Calculated properties

Ta5Mo [Cmmm]
functional: PET-MAD-S 1.6 (machine-learned potential)
remark: without LO-TO splitting
highest phonon wavenumber at q = 0 (without LO–TO splitting): 180 cm⁻¹

ZnInAsSe [R3m]
functional: optB88-vdW
remark: without LO-TO splitting
highest phonon wavenumber at q = 0 (without LO–TO splitting): 222 cm⁻¹